compound & space group & theory & remark & net spin moment [μ_B/atom] \\
\hline
NbCoSn & F-43m, #216 & r2SCAN & - & 0.00 \\
BaCr2(P2O7)2 & P-1, #2 & r2SCAN+U & - & 0.00 \\
Ba4Zr3S10 & I4/mmm, #139 & r2SCAN+rVV10 & - & 0.00 \\
Mg2Ga4Si5O18 & Cccm, #66 & r2SCAN & - & 0.00 \\
Cd3V2O8 & C2/m, #12 & r2SCAN+U & - & 0.00 \\
β-GeSe2 & - & r2SCAN+D4 & - & 0.00 \\
Ta3GaSi & Cmmm, #65 & r2SCAN & - & 0.00 \\
V3O6(AsO4) & P-1, #2 & r2SCAN+U & - & 0.00 \\
NaPd6PuO8 & Pm-3, #200 & r2SCAN & - & 0.27 \\
Ho2TeSe2 & Immm, #71 & HSE06 & 4f moments left out & 0.00 \\
BaSr4O5 & C2/m, #12 & r2SCAN & - & 0.00 \\
SrCa2O3 & P-3m1, #164 & r2SCAN0 & - & 0.00 \\
RuAs3O7 & C2221, #20 & r2SCAN & - & 0.00 \\
KNi2Ga9 & P6/mmm, #191 & r2SCAN & - & 0.00 \\
KAgGeF6 & P312 & r2SCAN+rVV10 & - & 0.00 \\
In2SbTe & P4/mmm & r2SCAN+rVV10 & - & 0.00 \\
HfZrN & Cmmm, #65 & r2SCAN & - & 0.00 \\
ZrNbB3 & Cmcm, #63 & r2SCAN & - & 0.00 \\
Ag2InGaSe4 & I-4, #82 & HSE06+D3 & - & 0.00 \\
ruarsite (RuAsS) & P21/c & HSE06+D3 & - & 0.00 \\
Ti6Ni7Al16 & Fm-3m, #225 & r2SCAN & - & 0.00 \\
HgPdP2O7 & C2/c, #15 & r2SCAN+rVV10 & - & 0.00 \\
Ag2BeSnTe4 & I-42m, #121 & HSE06 & - & 0.00 \\
KIn2Se2 & R-3m & r2SCAN+rVV10 & - & 0.00 \\